First-principles data

Q: What does HSE06-D3(BJ)//r2SCAN+rVV10 give for the reaction [C11H19O2]* + Mo(CO)6 → [C11H19O2]Mo(CO)5* + CO at a full inhibitor layer of 2,2,6,6-tetramethyl-3,5-heptanedione (enol) (bound by Hthd + OH* → C11H19O2* + H2O; 1.8 per nm²) on amorphous Al2O3 surface with an OH density of 7.2 nm⁻² (1.11 nm² cell) (remark: not checked against measurements; one patch of a glass that a learned potential made; the slab has a lower form)?
A: The ETS − E(separated reactants) is 1.56 eV, the activation barrier relative to the adsorbed state is 1.99 eV, the ΔE, separated reactants → adsorbed products is 0.94 eV and the reaction energy from the separated reactants to the separated products is 1.15 eV.

Task: estimate the transition-state theory on HSE06-D3(BJ)//r2SCAN+rVV10 result for the reaction Ru(tmm)(CO)3 → Ru(tmm)(CO)2* + CO (Ru(tmm)(CO)3 = tricarbonyl(trimethylenemethane)ruthenium) at a full inhibitor layer of hexafluoroacetylacetone (enol) (bound by Hhfac + NH2* → C5HO2F6* + NH3; 1.7 per nm²), less one molecule per cell, on a-Si3N4 with an areal density of 4.3 per nm² for NH2 and 4.3 per nm² for NH (1.16 nm² cell, gas at 10 Pa) (remark: not checked against measurements; its edge-sharing tetrahedra may be unusually reactive; one patch of a glass that a learned potential made; the slab has a lower form; with estimated vibrations).
Answer: Arrhenius activation energy for product desorption into the gas phase at 250 °C 0.15 eV and log10 of the desorption rate constant of the gaseous product in s⁻¹ at 250 °C 12.8

Q: What does LDA give for a (110)-oriented TiO2/HfO2 superlattice in the rutile structure (3 and 1 cation planes in turn, stress-free, space group Pm, the ideal rutile cell's axes a ≤ b) (remark: the same calculation in r2SCAN+rVV10 missed its lab check; the rutile cell can't hold a distortion that may lower it; the cell is polar, so this may be a frozen ferroelectric's response; its symmetry isn't settled; undoped rutile TiO2 comes out much too soft)?
A: The ω_soft (E ∥ a) is 128 cm⁻¹, the soft-mode wavenumber along b is 128 cm⁻¹, the soft phonon frequency for polarization along c is 46 cm⁻¹, the soft-mode fraction of the ionic dielectric constant along a is 0.58, the ratio of the soft-mode dielectric strength to the ionic permittivity along b is 0.58 and the fractional soft-mode contribution to ε_ion along c is 0.26.

Task: estimate the ωB97X-D3(BJ) result for the transition state of the gas-phase ligand exchange SnCl4 + Al(C2H5)3 → Sn(C2H5)Cl3 + Al(C2H5)2Cl (singlet path).
Answer: bond-forming Al···Cl distance 2.51 angstrom and MBO(Al···Cl) for the bond being formed 0.33

Task: estimate the PBEsol result for antipolar orthorhombic HfO2 (Pbca) with 12.5 cat.% La, 6.25 cat.% Ce and charge-compensating oxygen vacancies (3.12% of O sites) (stress-free, one quasi-random Hf26La4Ce2O62 cell) (remark: not checked against measurements).
Answer: shortest lattice parameter of the pseudocubic cell 5.103 angstrom, intermediate pseudocubic lattice constant 5.165 angstrom and largest pseudocubic lattice parameter 5.275 angstrom

Q: What does ωB97M-V/SMD//B3LYP-D4 give for intermediate IM2 in the Si-O bond-breaking reaction of HF2⁻(aq) with the SiO2 model cluster Si(OH)3-OSi(OH)3 (3 further explicit waters, etchant at 1 mol/L, associative path; at this point: adduct)?
A: The Si–O(leaving group) Wiberg bond index is 0.36, the IAO atomic charge at the Si centre is 1.93 e, the q_IAO(leaving O) is -0.88 e and the WBI of the newly formed Si–F bond is 0.52.

Task: estimate the rev-vdW-DF2//r2SCAN+rVV10 result for the reaction Si* + F* + CH3OH(g) → Si(OCH3)* + HF(g) at a top Si atom (originally bonded to 3 O and 1 F) on a-SiO2 with 4.1 F/nm² (1.45 nm² cell) (remark: not checked against measurements; one patch of a glass that a learned potential made).
Answer: ΔE_rxn for the ligand-uptake step 0.28 eV

Q: What does r2SCAN give for the Σ25 (430)[001] symmetric tilt grain boundary in CsCl-type IrAl (remark: not checked against measurements; a lower structure may exist; may depend on the cell's size)?
A: The grain-boundary energy, γGB is 1.392 J/m² and the excess volume per unit area is 0.39 angstrom.

Q: What does r2SCAN give for interstitial H at the coincidence interface of tetragonal MoSi2(110) with TiN(001) (most stable interstitial site, one solute atom per 1.06 nm², matched at 6:12 surface cells, rotated by 1.7°, TiN strained by 2.7% and -3.8%) (remark: not checked against measurements; an idealized interface, with no sites tried inside the TiN)?
A: The ΔE for moving the solute from an interstitial site in bulk MoSi2 to the segregation site (negative = downhill) is -1.09 eV.

Task: estimate the r2SCAN+rVV10 result for the band of the bend of CH bonded to two C (the 4th highest in wavenumber of 9 such; 2 modes per cell) at the reacting site after the step OH* + aniline → NHPh* + H2O on (-111) facet of monoclinic HfO2 hydroxylated to 2.3 terminal and 2.3 bridging OH sites per nm² (1.3 nm² cell) (remark: such values missed their lab check in r2SCAN+rVV10; the product may have lower forms).
Answer: harmonic wavenumber of the lowest mode in the band 1164 cm⁻¹ and position of the band's highest-lying mode in the harmonic approximation 1194 cm⁻¹

Task: estimate the rev-vdW-DF2 result for Al(CH3CH(CH2)CH3)2* + TiBr4* → Al(CH3CH(CH2)CH3)2Br* + TiBr3* on the Al-terminated Al3Ti(110) surface (remark: this method missed its lab check; the program warned about an electronic state; close to its periodic image, so may depend on the cell's size; further bonds break past the saddle).
Answer: ETS − EIS, with the reactants adsorbed separately as the initial state 0.51 eV

Q: What does ωB97X-D3(BJ) give for an intermediate minimum on the potential energy surface for the gas-phase oxidative addition RhH(CO)3 + H2 → RhH3(CO)3 (singlet, with both the old and the new bonds)?
A: The ΔS(298 K, 1 bar) relative to separated reactants is -113.3 J/(mol K) and the Hirshfeld group charge Q of the atoms originating from the first reactant is -0.01 e.

Task: estimate the RPBE//rev-vdW-DF2 result for the reaction HCOOH* → HCOO* + H* on Mo(110) precovered with 10.7 F per nm² (1.12 nm² cell) (remark: the layer has a lower arrangement that the search missed; the barrier may be too high, as the path starts above the reactants' lowest state).
Answer: coverage-induced shift of the transition-state energy from its clean-surface value, both relative to the gas phase 0.40 eV

Task: estimate the r2SCAN+rVV10//rev-vdW-DF2 result for the reaction SiI3N(C(CH3)(NCH3))(CH3)* → SiI2N(C(CH3)(NCH3))(CH3)* + I* on Si-terminated IrSi(011) (axes b < a < c) (remark: the same calculation in rev-vdW-DF2 missed its lab check; a lower, chelated state may have been missed).
Answer: ETS − EIS, with the adsorbed reactant as initial state 0.06 eV

Task: estimate the ωB97M-V//ωB97X-D3(BJ) result for the dissociation of gas-phase SO2Cl2⁺ into SO2Cl⁺ and Cl (remark: not checked against measurements).
Answer: energy of dissociation at 0 K 0.64 eV

Task: estimate the CCSD(T)//PBE0-D3(BJ) result for the gas-phase reaction SiCl3(NEtMe) → SiHCl3 + MeN=CHMe (remark: not checked against measurements).
Answer: enthalpy of reaction at 298 K 147.0 kJ/mol

Q: What does PBEsol give for B randomly substituted for Si in CoSi2 in Fm-3m (12.1 per 100 lattice sites, or 18% of the Si sites) (remark: many defects may have changed form on relaxing)?
A: The typical spacing from one boron atom to the closest other boron atom is 3.08 angstrom, the typical dNN(B→Co) is 2.04 angstrom, the typical dNN(B→Si) is 2.21 angstrom, the typical spacing from one cobalt atom to the closest other cobalt atom is 2.95 angstrom, the typical dNN(Co→Si) is 2.23 angstrom and the typical spacing from one silicon atom to the closest other silicon atom is 2.50 angstrom.

Task: estimate the rev-vdW-DF2 result for *Si3H8 → *SiH3SiHSiH3 + *H on t-MoSi2(112) (tetragonal phase, Si-terminated) (remark: not checked against measurements).
Answer: surface reaction energy ΔE, each adsorbate in its own cell -1.22 eV

Task: estimate the B2GP-PLYP-D3(BJ)//ωB97X-D3(BJ) result for the gas-phase dissociative ionization e⁻ + GeMe3(dmae) → GeMe3⁺ + dmae + 2 e⁻ (dmae: 2-dimethylaminoethoxo) (remark: not checked against measurements).
Answer: thermodynamic threshold energy at 0 K 10.40 eV

Task: estimate the r2SCAN+rVV10 result for Ga on W's site in 2H-WS2 in P63/mmc (remark: this charge state isn't settled).
Answer: QTAIM charge of the Ga atom with the defect in the -1 charge state 1.33 e

Q: What does r2SCAN on r2SCAN+rVV10 geometries give for reacted acetic acid (split into C2H3O2 (on Ga) and H (on O)) on β-Ga2O3 (010) surface without adsorbates (coverage 0.73 per nm²) (remark: the surface is metastable, as it has a lower form; other products may be lower)?
A: The vacuum-level shift upon adsorption (vs. the adsorbate-free surface) is -0.88 eV.

Q: What does HSE06//r2SCAN+rVV10 give for the removal of one surface atom as SiBr3(g) on bare buckled-dimer Si(100), p(2×2) cell, following bromine adsorption to 10.2 × 10¹⁴ cm⁻² (1.18 nm² cell) (remark: not checked against measurements; a rebuilt layer, which a real surface needn't reach; an upper bound)?
A: The ΔE_rem (minimum over sites found, any ligands supplied by the surface) is 1.84 eV.

Q: What does ωB97M-V without VV10//ωB97X-D3(BJ) give for gaseous VO2Cl (name: chlorodioxovanadium) (remark: not checked against measurements)?
A: The isotropic static electronic polarizability is 7.49 Å³.

Q: What does HSE06 ΔSCF on r2SCAN geometries give for an O atom (of a hydroxyl; neighbours Zn at 2.07 Å (which has 4 O), In at 2.12 Å (5 O); H at 0.981 Å; 0.98 Å from the defect) at interstitial H (charge +1; as a hydroxyl; nearest metals Zn at 2.4 Å, In at 2.7 Å, In at 2.7 Å, In at 2.7 Å and Ga at 3.4 Å) in amorphous InGaZnO_x (In/Ga/Zn molar ratio 3/1/2) (remark: a learned potential made the glass; without the cell's charged background, about 0.2 eV higher per unit of positive charge)?
A: The O 1s core-level shift (CLS) from the mean O binding energy in the pristine film is 1.28 eV.

Q: What does r2SCAN-D4//ωB97X-D3(BJ) give for the gas-phase dissociative electron attachment e⁻ + TaO2Cl → TaOCl + O⁻ (remark: not checked against measurements; a ground state's spin is unsure; lacks the spin-orbit correction)?
A: The thermodynamic threshold energy at 0 K is 5.60 eV.

Task: estimate the rev-vdW-DF2 result for Mg in place of one W atom 3.1 Å below the Si-terminated tetragonal WSi2(112) surface (remark: this method missed its lab check on pure metals).
Answer: ΔE_sub (Mg from Mg(s), W to W(s)) 1.95 eV and impurity segregation energy, E(this site) − E(same site type 5.1 Å deep) -0.22 eV

Q: What does HISS give for a Si dangling bond (backed by two Si and one Ge, a centre of the Pb family) near the interface of SiO2 on Si0.75Ge0.25(001) strained to Si (0.9 Å into the Si0.75Ge0.25 from interface 1, total charge -1, reaction: Si-H + H in a bond of the channel → bare Si + H2) (remark: one path at one site in one model; the bonds that change differ from those named; the same calculation in HSE06 missed its lab check)?
A: The forward energy barrier is 1.12 eV.

Task: estimate the r2SCAN+rVV10 result for the etch reaction InF3(s) + HCl(g) → InF2Cl(g) + HF(g) of bulk crystalline InF3 in R-3c.
Answer: ΔE_rxn per atom removed (overall reaction) 3.02 eV

Task: estimate the PBEsol ΔSCF on r2SCAN+rVV10 geometries result for an N atom (in C6H17N2OZr; bonded to 2 C and Zr) of the adsorbed product of the step O-Zr(NEtMe)3* + H2O → O-Zr(NEtMe)2(OH)* + HNEtMe (earlier: Zr(NEtMe)4 binds at O-H and loses NEtMe as HNEtMe) on hydroxylated monoclinic ZrO2(-111) surface (4.5 bridging OH/nm²) (coverage 0.75 per nm²) (remark: its lab check passed, but had no case like this; the product may have lower forms).
Answer: N 1s binding energy (referenced to the vacuum level of the adsorbate-free surface, calibrated to one measured line) 402.54 eV

Task: estimate the r2SCAN result for a Ga atom (bonded to 4 O; 3.47 Å from the defect) at an O vacancy (charge 0; the missing O was bonded to 1 In, 1 Ga and 1 Zn; nearest metals Ga at 1.5 Å, In at 1.9 Å, Zn at 2.2 Å, Ga at 3.3 Å and Ga at 3.4 Å) in amorphous InGaZnO4 with a low mass density of 4.75 g cm⁻³ (remark: such values missed their lab check; a learned potential made the glass; the sign means little, as η is near 1).
Answer: C_Q(⁷¹Ga) 16.9 MHz and asymmetry ηQ of the quadrupole coupling tensor 0.92

Task: estimate the CCSD(T)//ωB97X-D3(BJ) result for the fragmentation of SbH into antimony and hydrogen atoms in the vapor phase (remark: not checked against measurements).
Answer: energy required to break the bond at T = 0 K 2.41 eV

Q: What does ωB97M-V//ωB97X-D3(BJ) give for cleavage of the Fe(CO)4–PH3 bond in gas-phase Fe(CO)4(PH3) (remark: not checked against measurements; the double hybrid and the other functionals disagree; a ground state's spin is unsure)?
A: The energy required to break the bond at T = 0 K is 1.13 eV.